DFT results

Calculations on MgAs2O6 (P-31m) with SevenNet-l3i5 (machine-learned potential) yield an elastic constant C44 of 48.56 GPa, a Poisson's ratio (Hill average) of 0.273, a longitudinal speed of sound in a polycrystal of 6.905 km/s, a transverse speed of sound in a polycrystal of 3.858 km/s and an elastic Debye temperature of 584.5 K.

With PET-MAD-S 1.6+D3(BJ) (machine-learned potential), we obtain for Sn3SSe5 (P31m) an elastic constant C44 of 10.07 GPa and a Poisson's ratio (Hill average) of 0.274.

Calculations on Nb5W4Al (P4/mmm) with PET-MAD-S 1.6 (machine-learned potential) yield an elastic constant C44 of 57.46 GPa, a Poisson's ratio (Hill average) of 0.336, a longitudinal speed of sound in a polycrystal of 4.524 km/s, a transverse speed of sound in a polycrystal of 2.247 km/s and an elastic Debye temperature of 292.1 K.

Calculations on the Ag-Cu compound Ag7Cu3 (P4mm) with EAM (force field) yield an elastic constant C44 of 51.99 GPa, a Poisson's ratio (Hill average) of 0.370, a longitudinal speed of sound in a polycrystal of 3.930 km/s, a transverse speed of sound in a polycrystal of 1.785 km/s and an elastic Debye temperature of 239.0 K.

With MACE-MPA-0 (machine-learned potential), we obtain for the Sc-Fe compound ScFe3 (R-3m) an elastic constant C44 of 66.60 GPa and a Poisson's ratio (Hill average) of 0.261.

With DFT-PBEsol, we obtain for CdHg4Se4Te (I-4m2) an elastic constant C44 of 20.21 GPa, a Poisson's ratio (Hill average) of 0.372, a longitudinal speed of sound in a polycrystal of 3.005 km/s, a transverse speed of sound in a polycrystal of 1.358 km/s and an elastic Debye temperature of 146.9 K.

With DFT (r2SCAN), we obtain for AgAlTe2 (silver aluminum telluride) (P-4m2) an elastic constant C44 of 21.55 GPa, a Poisson's ratio (Hill average) of 0.342, a longitudinal speed of sound in a polycrystal of 3.656 km/s, a transverse speed of sound in a polycrystal of 1.791 km/s and an elastic Debye temperature of 191.4 K.

With MACE-MPA-0 (machine-learned potential), we obtain for the Hf-Ir-Rh-Sn compound HfIrRhSn (I-4m2) an elastic constant C44 of 76.38 GPa and a Poisson's ratio (Hill average) of 0.335.

Calculations on the Ta-Nb-Pt compound Ta3Nb3Pt2 (R32) with PET-OMAD-S (machine-learned potential) yield an elastic constant C44 of 107.1 GPa, a Poisson's ratio (Hill average) of 0.320, a longitudinal speed of sound in a polycrystal of 4.688 km/s, a transverse speed of sound in a polycrystal of 2.412 km/s and an elastic Debye temperature of 313.4 K.

Calculations on SrAl2Ge2O8 (P-3) with MACE-MPA-0 (machine-learned potential) yield an elastic constant C44 of 26.68 GPa, a Poisson's ratio (Hill average) of 0.313, a longitudinal speed of sound in a polycrystal of 5.995 km/s, a transverse speed of sound in a polycrystal of 3.127 km/s and an elastic Debye temperature of 421.2 K.

Calculations on ScAgSe2 (P-3m1) with DFT (r2SCAN) yield an elastic constant C44 of 12.54 GPa, a Poisson's ratio (Hill average) of 0.358, a longitudinal speed of sound in a polycrystal of 4.067 km/s, a transverse speed of sound in a polycrystal of 1.915 km/s and an elastic Debye temperature of 229.7 K.

With PET-OMat-S (machine-learned potential), we obtain for CoAlF6 (cobalt aluminum fluoride) (R-3) an elastic constant C44 of 52.10 GPa, a Poisson's ratio (Hill average) of 0.087, a longitudinal speed of sound in a polycrystal of 4.997 km/s, a transverse speed of sound in a polycrystal of 3.361 km/s and an elastic Debye temperature of 478.2 K.

With PET-OMat-S (machine-learned potential), we obtain for the Mn-Ag-Al compound MnAgAl2 (P4/mmm) an elastic constant C44 of 50.65 GPa, a Poisson's ratio (Hill average) of 0.275, a longitudinal speed of sound in a polycrystal of 5.538 km/s, a transverse speed of sound in a polycrystal of 3.083 km/s and an elastic Debye temperature of 416.1 K.

Calculations on K4CdP2 (potassium cadmium phosphide) (R-3m) with DFT (r2SCAN) yield an elastic constant C44 of 5.75 GPa, a Poisson's ratio (Hill average) of 0.288, a longitudinal speed of sound in a polycrystal of 3.694 km/s, a transverse speed of sound in a polycrystal of 2.016 km/s and an elastic Debye temperature of 202.6 K.

Calculations on SrMnSi (strontium manganese silicide) (P4/nmm) with DFT (r2SCAN) yield an elastic constant C44 of 16.90 GPa and a largest spin moment on one atom of 2.716 μB.

Calculations on the Y-Ag-In compound YAgIn (P-62m) with PET-OMat-S (machine-learned potential) yield an elastic constant C44 of 46.56 GPa, a highest zone-centre vibration of the computed cell of 149.8 cm⁻¹, a Poisson's ratio (Hill average) of 0.293, a longitudinal speed of sound in a polycrystal of 3.917 km/s, a transverse speed of sound in a polycrystal of 2.119 km/s and an elastic Debye temperature of 245.4 K.